Computed values

Within r²SCAN, a N-for-O substitution (next to 1 W) in hexagonal O3W in P6_3/mcm (substitution level 1/18) is found to have a cell spin magnetic moment of 1 μB and a largest on-site spin moment of 0.603 μB. Within rev-vdW-DF2, tetragonal ordered Mg0.8Zn0.2Rh(110) surface in P4/mmm (thickness t = 8.7 Å) is found to have a work function of 4.68 eV. A S-for-O substitution in tetragonal LaNbOP in P4/nmm (substitution level 1/8) was studied in PBEsol, where its electronic DOS in a window of about ±0.4 eV centered on the Fermi energy equals 0.381 states/eV per atom. Within PBEsol, a neutral Zn vacancy defect (next to 2 Rh and 10 Zn) in cubic RhZn7 in Fm-3m (32-atom supercell, Rh-rich conditions) is found to have a formation energy E_f of 0.65 eV. Within r²SCAN, rhombohedral ordered ZnSe0.6Te0.4(11-20) surface in R3m (thickness t = 4.1 Å) is found to have an ionization energy of 5.85 eV. Neutral B at an interstitial site in tetragonal Cu6Ge2Y in P4/mmm (36 atoms per supercell) was studied in r²SCAN, where its electronic DOS in a window of about ±0.4 eV centered on the Fermi energy equals 0.310 states/eV per atom. Within r²SCAN, a neutral Ni vacancy defect in tetragonal NiTi2 in I4/mcm (24-atom supercell, Ni-rich conditions) is found to have a formation energy E_f of 2.11 eV. Within r²SCAN, the (11-20) surface of BaSrAg2Zn2 in P-3m1 (9.2 Å film) is found to have an average nearest-neighbour interatomic distance of 2.868 angstrom, a film thickness measured between the outermost atomic centers of 7.087 angstrom and a minimum nearest-neighbour distance of 2.585 angstrom. monoclinic Al2BIn2P5 in Cm was studied in PBEsol, where its mean atomic volume equals 20.1 Å^3/atom. Within HSE03, a Ge-for-Cu substitution (12-fold site) in η-carbide-type Cu3OTi3 (substitution level 1/12) (remark: doubtful: the average over energy may be far from the value at the Fermi level itself, and can even change the other way) is found to have an electronic DOS in a window of about ±0.4 eV centered on the Fermi energy of 0.670 states/eV per atom. Neutral Cu at an interstitial site in monoclinic MoO6Si2 in C2/c (36 atoms per supercell) was studied in r²SCAN, where its electronic DOS in a window of about ±0.4 eV centered on the Fermi energy equals 0.161 states/eV per atom, its degree of spin polarisation around EF equals -6.19 %, its cell spin magnetic moment equals 1.009 μB and its largest on-site spin moment equals 1.155 μB. A P-for-N substitution in tetragonal NTiW in I4_1md (substitution level 1/10) was studied in PET-MAD-S 1.6 (machine-learned potential), where its substitutional energy equals 3.74 eV. Within optB88-vdW, monoclinic Ca2InPt2(100) surface in C2/c (thickness t = 4.8 Å) is found to have a theoretical E_gap of 0.00 eV. Within mBEEF, a (010) film of CaZrO3 (about 10 Å thick (on the ordered crystal's own axes), with Zn for the outermost Ca) is found to have a theoretical E_gap of 2.83 eV. tetragonal LaMgPd2Zn(100) surface in I-4m2 (thickness t = 8.0 Å) was studied in r²SCAN, where its average nearest-neighbour interatomic distance equals 2.673 angstrom, its film thickness measured between the outermost atomic centers equals 6.444 angstrom and its minimum nearest-neighbour distance equals 2.545 angstrom. monoclinic Al6NbNi3Ta2 in Cm was studied in vdW-DF-cx, where its electronic DOS in a window of about ±0.4 eV centered on the Fermi energy equals 0.640 states/eV per atom. Within r²SCAN, tetragonal CsO2(001) surface (thickness t = 14.3 Å) is found to have an electronic DOS in a window of about ±0.2 eV centered on the Fermi energy of 2.387 states/eV per atom. N substituting for O (site 3 of 3) in LiRuPb2O6 in P21/c (1 in 24) was studied in HSE06, where its electronic DOS in a window of about ±0.4 eV centered on the Fermi energy equals 0.105 states/eV per atom, its degree of spin polarisation around EF equals -30.24 %, its cell spin magnetic moment equals 6.175 μB and its largest on-site spin moment equals 1.554 μB. Within PBEsol, the (11-20) surface of KTaO3 in R-3 (10.9 Å film) is found to have an electron affinity (EA) of 2.11 eV. Within r²SCAN, a neutral Mn vacancy defect in hexagonal LaMn2Rh3 in P6/mmm (36 atoms per supercell) is found to have an electronic DOS in a window of about ±0.4 eV centered on the Fermi energy of 0.717 states/eV per atom, a degree of spin polarisation around EF of 8.63 %, a cell spin magnetic moment of 42.15 μB and a largest on-site spin moment of 3.806 μB. Within SOGGA, Zr2SeS in Imma is found to have a mean atomic volume of 18.3 Å^3/atom. Within PBEsol, a (0001)-oriented film of La (approx. thickness 15 Å, Ca instead of the outermost La) is found to have a theoretical E_gap of 0.00 eV. Within r²SCAN, orthorhombic Cl3MnTl(010) surface in Pnma (thickness t = 3.8 Å) is found to have a magnetization M of 1.00 μ_B/atom. Within HSE06, orthorhombic Au4Si(001) surface in C222_1 (thickness t = 11.7 Å) (remark: doubtful: it includes the strain energy of another functional's geometry) is found to have a specific surface energy of 0.89 J m⁻². hexagonal BRu(10-10) surface in P6_3/mmc (thickness t = 9.8 Å) was studied in r²SCAN, where its electronic DOS in a window of about ±0.2 eV centered on the Fermi energy equals 0.355 states/eV per atom. Within MACE-MPA-0 (machine-learned potential), VMo2CrN4 in P-6m2 is found to have a mean atomic volume of 9.3 Å^3/atom. Within PBEsol, orthorhombic HfTi4W in Cmmm is found to have a mean atomic volume of 17.3 Å^3/atom. A Cd-for-Bi substitution in hexagonal BiLaNi in P6_3/mmc (substitution level 1/12) was studied in HSE06 (remark: doubtful: it includes the strain energy of another functional's geometry), where its substitutional energy equals 2.22 eV. Within r²SCAN, neutral Cu on the Zn site (next to 10 Cu and 4 Zn) in tetragonal Cu4Zn3 in I4/mmm (35-atom supercell, Zn-rich conditions) is found to have a formation energy E_f of 0.44 eV. Within PET-OMat-S (machine-learned potential), tetragonal Hf5MoRu4 in P4/mmm is found to have a polycrystalline shear modulus in the Voigt-Reuss-Hill approximation of 85.16 GPa, a Hill Young's modulus EH of 221.7 GPa, an elastic stiffness c11 of 338.6 GPa, an elastic stiffness c12 of 116.0 GPa, an elastic stiffness c13 of 107.7 GPa and an elastic stiffness c33 of 335.6 GPa. Within r²SCAN, tetragonal MgRh2Ta(110) surface in P4/mmm (thickness t = 8.6 Å) is found to have a work function of 4.47 eV. tetragonal Au4MgTi(110) surface in P4/mmm (thickness t = 4.8 Å) was studied in r²SCAN, where its electronic DOS in a window of about ±0.2 eV centered on the Fermi energy equals 0.867 states/eV per atom.